First-principles data

compound & case & method & remark & result \\
\hline
the aqueous oxidation of the Si-Ge bond of SiH(SiH3)2-GeH3 (a cluster model of SiGe) by peracetic acid & 3 further explicit waters, etchant at 1 mol/L, one-step oxidation & LC-ωPBE-D3(BJ)/SMD//B3LYP-D4 & this method missed its lab check; the change with temperature is unreliable; ωB97M-V's barriers for Ge and SiGe are far above those from measured etch rates & log10 of the Eyring rate per bond in s⁻¹ (80 °C, 1 mol/L of etchant) -10.3 \\
cleavage of the Si–N bond of Si(OH)$_2$-NH in cyclic Si(OH)$_2$NH(SiH$_2$NH)$_2$, a cluster model for silicon nitride, by aqueous OH⁻ & explicit solvation by 3 further H2O, 1 mol dm⁻³ etchant, by an associative mechanism & r2SCAN-D4/SMD//B3LYP-D4 & this method missed its lab check; the change with temperature is unreliable; ωB97M-V's Si-N barriers are far below those from measured etch rates & log10 of the Eyring rate per bond in s⁻¹ (80 °C, 1 mol/L of etchant) 4.6 \\
the aqueous cleavage of the Si-O bond of Si(OH)3-OH by NH2O⁻ & 3 further explicit waters, etchant at 1 mol/L, associative path & PBE0-D3(BJ)/SMD//B3LYP-D4 & this method missed its lab check; the change with temperature is unreliable & log10 of the Eyring rate per bond in s⁻¹ (80 °C, 1 mol/L of etchant) 0.6 \\
wet-etch step in which aqueous F⁻ breaks the Si-Ge bond of the SiGe cluster model Si(GeH$_3$)$_2$F-GeH$_3$ & explicit solvation by 3 further H2O, 1 mol dm⁻³ etchant, by an associative mechanism & LC-ωPBE-D3(BJ)/SMD//B3LYP-D4 & this method missed its lab check; the change with temperature is unreliable; ωB97M-V's barriers for Ge and SiGe are far above those from measured etch rates & log10 of the Eyring rate per bond in s⁻¹ (80 °C, 1 mol/L of etchant) 0.3 \\
aqueous cleavage of the Si-O bond of Si(OH)2(O⁻)-OSiH3 (a cluster model of SiO2 in an alkali) by HF with H3O⁺ & 3 more waters included explicitly, 1 mol dm⁻³ etchant with its components already associated, proceeds associatively & ωB97M-V/C-PCM//B3LYP-D4 & this method missed its lab check; the change with temperature is unreliable & log10 of the Eyring rate per bond in s⁻¹ (80 °C, 1 mol/L of preassociated etchant) 7.2 \\
aqueous cleavage of the Si-O bond of SiH-O at a corner of the cage Si4O6, whose other corners bear H (a cluster model of hydrogen silsesquioxane) by water & associative reaction in pure water with 3 more waters included explicitly & LC-ωPBE-D3(BJ)/SMD//B3LYP-D4 & this method missed its lab check; the change with temperature is unreliable & log10 of the Eyring rate per bond in s⁻¹ (80 °C, in pure water) 4.3; log10 of the Eyring rate per bond in s⁻¹ (160 °C, in pure water) 4.3 \\
the aqueous cleavage of the Ge-O bond of GeH2(GeH3)-OH (a cluster model of germanium) by HF & 3 further explicit waters, etchant at 1 mol/L, associative path & ωB97M-V/C-PCM//B3LYP-D4 & this method missed its lab check; the change with temperature is unreliable & log10 of the Eyring rate per bond in s⁻¹ (80 °C, 1 mol/L of etchant) 0.5 \\
the aqueous cleavage of the Si-N bond of Si(SiH3)2(NH2)-NHSiH3 (a cluster model of silicon-rich nitride) by acid hydrolysis with H3O⁺ & 3 further explicit waters, etchant at 1 mol/L, associative path & LC-ωPBE-D3(BJ)/SMD//B3LYP-D4 & this method missed its lab check; the change with temperature is unreliable; ωB97M-V's Si-N barriers are far below those from measured etch rates & log10 of the Eyring rate per bond in s⁻¹ (80 °C, 1 mol/L of etchant) 8.3; log10 of the Eyring rate per bond in s⁻¹ (160 °C, 1 mol/L of etchant) 7.1 \\
aqueous Al(OH)$_2$(H$_2$O)-SbH$_2$ + HBr reaction (Al–Sb cleavage, AlSb cluster model) & reactants plus 3 explicit H2O, preformed etchant complex conc. 1 M, incoming group attaches to the metal first & LC-ωPBE-D3(BJ)/SMD//B3LYP-D4 & this method missed its lab check; the change with temperature is unreliable; the metal has fewer neighbors than in many solids, so may react far more easily than its film; the metal may hold too few waters; ωB97M-V's barriers on metals are below measured ones & log10 of the Eyring rate per bond in s⁻¹ (80 °C, 1 mol/L of preassociated etchant) 6.4 \\
Al–O scission reaction between HF and a water-solvated aluminum silicate cluster (Al(OH)$_2$(H$_2$O)-OSi(OH)$_3$) & extra explicit waters: 3, etchant: 1 M, path: new group binds to the metal first & r2SCAN-D4/SMD//B3LYP-D4 & this method missed its lab check; the change with temperature is unreliable; the metal has fewer neighbors than in many solids, so may react far more easily than its film; the metal may hold too few waters; ωB97M-V's barriers on metals are below measured ones; forms with a further bridge, which can be much lower, were left out & log10 of the Eyring rate per bond in s⁻¹ (80 °C, 1 mol/L of etchant) 6.4 \\
HF/AcOH-induced Si–O scission in Si(OSiH$_3$)$_2$F-OSiH$_3$ (a cluster mimicking SiO$_2$) in aqueous medium & 3 more waters included explicitly, 1 mol dm⁻³ etchant with its components already associated, proceeds associatively & ωB97M-V/C-PCM//B3LYP-D4 & this method missed its lab check; the change with temperature is unreliable & log10 of the Eyring rate per bond in s⁻¹ (80 °C, 1 mol/L of preassociated etchant) 2.5 \\
Si-N bond breaking by HF$_2$⁻(aq) in SiCN modeled as a Si(CH$_3$)(NH$_2$)$_2$-NHSiH$_3$ cluster & explicit solvation by 3 further H2O, 1 mol dm⁻³ etchant, by an associative mechanism & PBE0-D3(BJ)/SMD//B3LYP-D4 & this method missed its lab check; the change with temperature is unreliable; probably overstates the barrier, as another protonated group would leave first; ωB97M-V's Si-N barriers are far below those from measured etch rates & log10 of the Eyring rate per bond in s⁻¹ (80 °C, 1 mol/L of etchant) 2.3 \\
aqueous etch step in which acetic acid breaks the In-As bond of the InAs model cluster In(OH)$_2$(H$_2$O)-AsH$_2$ & extra explicit waters: 3, etchant: 1 M, path: new group binds to the metal first & LC-ωPBE-D3(BJ)/SMD//B3LYP-D4 & this method missed its lab check; the change with temperature is unreliable; the metal has fewer neighbors than in many solids, so may react far more easily than its film; the metal may hold too few waters; ωB97M-V's barriers on metals are below measured ones & log10 of the Eyring rate per bond in s⁻¹ (80 °C, 1 mol/L of etchant) 1.4 \\
aqueous cleavage of the As-O bond of As(OH)2-OAs(OH)2 (a cluster model of the native oxide of a III-V compound of As) by acid hydrolysis with H3O⁺ & explicit solvation by 3 further H2O, 1 mol dm⁻³ etchant, by an associative mechanism & LC-ωPBE-D3(BJ)/SMD//B3LYP-D4 & this method missed its lab check; the change with temperature is unreliable; probably too high, as the hydronium must stay beside the bond & log10 of the Eyring rate per bond in s⁻¹ (80 °C, 1 mol/L of etchant) 1.3; log10 of the Eyring rate per bond in s⁻¹ (160 °C, 1 mol/L of etchant) 1.7 \\
aqueous cleavage of the Si-H bond of Si(SiH3)(PH2)(OH)-H (a cluster model of silicon with phosphorus) by water & associative reaction in pure water with 3 more waters included explicitly & LC-ωPBE-D3(BJ)/SMD//B3LYP-D4 & this method missed its lab check; the change with temperature is unreliable & log10 of the Eyring rate per bond in s⁻¹ (80 °C, in pure water) -3.2; log10 of the Eyring rate per bond in s⁻¹ (160 °C, in pure water) -1.8 \\
reaction Si(SiH$_3$)F$_2$-SiH$_3$ + H$_2$F$_3$⁻ (Si-Si cleavage, aqueous, Si cluster model) & explicit solvation by 3 further H2O, 1 mol dm⁻³ etchant, by an associative mechanism & PBE0-D3(BJ)/SMD//B3LYP-D4 & this method missed its lab check; the change with temperature is unreliable; rough, as its top isn't a saddle & log10 of the Eyring rate per bond in s⁻¹ (80 °C, 1 mol/L of etchant) 0.8 \\